We ran SevenNet-0 (machine-learned potential) on Ni₉Cd₃CN₂ (space group P3̄m1, no. 164) and found that its B0 is 192 GPa.